Computed values

AlH3(NEtMe2) adsorbed on α-cristobalite SiO2(101) with 4.9 single silanols per nm², molecular adsorption, coverage 0.61 nm⁻² | HSE06-D3//r²SCAN+rVV10 (remark: the same calculation in r2SCAN+rVV10 missed its lab check) | adsorption energy (negative if bound) -0.90 eV
Ga2Cl6 adsorbed on the hydroxylated (0001) surface of α-Al2O3, with 15.3 bridging OH groups per nm², molecular adsorption, coverage 0.73 nm⁻² | HSE06-D3//r²SCAN+rVV10 (remark: not checked against measurements; partly dissociated, with a bond stretched by over 18%; at best metastable, as a reacted form is lower in r2SCAN+rVV10) | adsorption energy (negative if bound) -2.86 eV
OH adsorbed on Si(111)-(1×1)-H with monolayer H termination of the top Si atoms, molecular adsorption, coverage 0.87 nm⁻² | rev-vdW-DF2//r²SCAN+rVV10 (remark: not checked against measurements; a bond of the surface opens) | adsorption energy (negative if bound) -2.23 eV
Mo(111) with adsorbed MoF3 | rev-vdW-DF2 (remark: this method missed its lab check) | adsorption energy E_ads (negative = bound) -6.15 eV | formation energy relative to Mo(s), HF(g) and H2(g) -4.64 eV
AlMeCl2 adsorbed on amorphous HfO2 with 6.7 OH per nm², molecular adsorption, coverage 0.84 nm⁻² | r²SCAN+rVV10 (remark: not checked against measurements; partly dissociated, with a bond stretched by over 18%; one small patch, and a learned potential made the glass; counts from the monomer, though the vapour can be largely dimers) | adsorption energy (negative if bound) -2.74 eV
cyclo[C(CH(CH3)2)CH2CH2C(CH3)CHCH](ads) on Ru(0001) | RPBE//rev-vdW-DF2 (remark: the same calculation in rev-vdW-DF2 missed its lab check) | adsorption energy E_ads (negative = bound) 0.08 eV | ΔE_form (ref. CH4(g) and H2(g)) 10.24 eV
AlMe2(OiPr) adsorbed on bare Cu(111), molecular adsorption, coverage 0.67 nm⁻² | vdW-DF2 (remark: the same calculation in r2SCAN+rVV10 missed its lab check; counts from the monomer, though the vapour can be largely dimers) | adsorption energy (negative if bound) -0.66 eV